CdGa9Sb9Se (R3m, rhombohedral) by r2SCAN with independent particles and HSE06's gap, where absorption reaches 1 per μm (remark: 0.32 eV above the gap) => photon energy at α = 1 × 10⁴ cm⁻¹ 1.13 eV